First-principles data

We ran LC-ωPBE-D3(BJ)/SMD//B3LYP-D4 with no outer waters on the aqueous half-reaction [GeCl(OH)3] + 2 H⁺ + 2 e⁻ ⇌ [GeCl(OH)(H2O)2] (remark: the same calculation in ωB97M-V/SMD missed its lab check; the method's mean absolute error on like measurements is 0.44 V) and found that its standard reduction potential vs. SHE is -0.40 V.
When the N–Y complex (N(i)–Y(Al)) in aluminum nitride (charge 0, Cs symmetry, local vibrational mode: the only one, mainly a stretch of N-N) is calculated with HSE06 at r²SCAN's lattice, the harmonic vibrational frequency is 1410 cm-1.
When an O atom (bonded to 1 Ga and 2 Zn; 3.06 Å from the defect) at an O vacancy holding one H (charge -1; as H on metal; the missing O was bonded to 3 Ga and 1 Zn; nearest metals Ga at 1.6 Å, Ga at 1.7 Å, Ga at 2.3 Å, Zn at 2.6 Å and Ga at 3.4 Å) in amorphous Ga-Zn oxide (Ga:Zn = 5:1) is calculated with r²SCAN (remark: not checked against measurements; a learned potential made the glass; metals trap two of the electrons; without the cell's charged background, about 0.2 eV higher per unit of positive charge; with the core hole its sign may differ), the O 1s binding energy shift in the initial-state approximation, relative to the O mean in the pristine film is -0.16 eV and the ΔEB(O 1s, initial state) with respect to the same site in the defect-free cell is 0.23 eV.
We ran r²SCAN+rVV10 on the band of the antisymmetric deformation of CH3 bonded to N (mixed with the antisymmetric deformation of CH3 bonded to Si; the 2nd highest in wavenumber of 3 such; 2 modes per cell) at the reacting site after the step SiMe3(NMe2) → SiMe3* + NMe2* on Ru(0001) with 0.25 ML of O in hcp hollows, (2×2) (A_cell = 1.0 nm²) (remark: not checked against measurements; the product may have lower forms) and found that its IR intensity per cell with the field normal to the surface is 0.8 km/mol.
We ran transition-state theory on PBEsol on a single Ni adatom at an A step (with a square microfacet) of Ti(0001) (remark: the same calculation in r2SCAN+rVV10 missed its lab check on barriers; the program warned about an electronic state) and found that its k_hop,down per path (T = 25 °C) is 1.5e-10 s⁻¹, its k_hop,down per path (T = 100 °C) is 4.5e-06 s⁻¹, its k_hop,down per path (T = 250 °C) is 0.58 s⁻¹ and its k_hop,down per path (T = 400 °C) is 390 s⁻¹.
We ran harmonic transition-state theory on rev-vdW-DF2 on the reaction Al(CH3)2Cl* → Al(CH3)Cl* + CH3* on Al-terminated Al3Ti(110) precovered with 3.6 N(CH3)2 per nm² (1.4 nm² cell) (remark: this method missed its lab check on clean surfaces' barriers; an adsorbed state may be short-lived; the layer rearranges into a higher form than its reference, and a lower one may exist; no saddle, as the path falls straight to the products; may be too fast, as any rise to the separated fragments isn't counted) and found that its base-10 logarithm of the forward reaction rate constant in s⁻¹ at 200 °C is 8.3, its base-10 logarithm of the forward reaction rate constant in s⁻¹ at 300 °C is 8.6 and its base-10 logarithm of the forward reaction rate constant in s⁻¹ at 400 °C is 8.9.
We ran r²SCAN on substitutional Sb on the C site in Ti2CN [I41/amd] (chemically ordered alloy) and found that its net Bader charge of antimony is -0.76 e, its magnetic moment on the Sb atom is 0 μB, its relaxation volume ΔV_rel is 21.0 Å^3, its minimum Sb-Ti distance is 2.41 angstrom, its minimum Sb-N distance is 3.06 angstrom and its minimum Sb-C distance is 3.06 angstrom.
We ran RPBE on interstitial P in Co [P63/mmc] (ferromagnetic, under 1 bar of P2, if no compound forms) (remark: not checked against measurements) and found that its base-10 logarithm of the solid solubility of phosphorus at 100 °C in atoms per matrix atom is -20.3, its base-10 logarithm of the solid solubility of phosphorus at 400 °C in atoms per matrix atom is -13.1 and its base-10 logarithm of the solid solubility of phosphorus at 800 °C in atoms per matrix atom is -9.7.
We ran HSE06+D3(BJ) on a vacancy on a Mo site near the interface of amorphous HfO2 on monolayer MoS2 (3.0 Å into the monolayer MoS2 from interface 1, at a site bonded to 6 S, Fermi level at the VBM of monolayer MoS2, against bcc Mo) (remark: one site in one model; includes a wider rearrangement of the stack; not converged with the cell's size; a hybrid's energy for a metal is a doubtful reference; not checked against measurements) and found that its E_form(q = +4) is 4.09 eV and its E_form(q = +2) is 5.01 eV.
We ran HISS on substitutional Rh on the Ga site in β-gallia [C2/m] (Ga site with 6 O ligands, mean bond length 2.00 Å, net spin moment 1 μB when the charge is +1 and 0 μB when it is 0) (remark: this method missed its lab check) and found that its (+/0) level relative to the valence band maximum is 1.85 eV and its (+/0) level's depth below the conduction band minimum is 3.54 eV.
We ran LAK on r²SCAN geometries on an H atom (neighbours Ga at 1.53 Å (which has 3 O); nearest O at 2.14 and 2.80 Å) at an O vacancy with one H 3.1 Å away (charge -1; as H on metal; the missing O was bonded to 1 Ga and 2 Zn; the metals nearest to the vacant site are Zn at 1.6 Å, Ga at 1.6 Å, Zn at 2.2 Å, Zn at 2.6 Å and In at 3.3 Å) in amorphous In-Ga-Zn oxide (In:Ga:Zn = 2:1:1) (remark: such values missed their lab check, which had only other elements; a learned potential made the glass; the structure isn't a minimum in HSE06; it may ionize in a larger cell; metals trap two of the electrons, and in HSE06 such forms are almost never as stable as charge +1) and found that its C_Q (e²qQ/h) of ²H is 0.083 MHz and its asymmetry parameter η of the electric field gradient tensor is 0.11.
We ran r²SCAN with a full core hole on an O atom (neighbours In at 2.18 Å (which has 6 O), In at 2.25 Å (6 O), In at 2.25 Å (7 O), In at 2.28 Å (6 O)) in non-crystalline In-Zn oxide of metal composition In:Zn = 5:1 (melt-quench model no. 6, without defects, 1 eV smearing, energy calibration from the experimental ZnO peak position) (remark: not checked against measurements; a learned potential made the glass) and found that its O K-edge σ_abs at peak 1 of 3 is 1.38 Mb, its σ_abs at O K-edge peak 2 of 3 is 0.63 Mb and its O K-edge XANES intensity at the top of peak 3 of 3 (as a cross section) is 0.51 Mb.